Simulation summary

mixed-valence perovskite CsAuCl3 | r²SCAN+rVV10 | energy separation between the two highest valence bands 0.98 eV
CdI2-type MgI2 in P-3m1 | r²SCAN+rVV10 | energy separation between the two highest valence bands 0.00 eV